crystal	space group	theory	atomic volume [A^3/atom]
trigonal Ta2CSe2	No. 164	r²SCAN+rVV10	17.3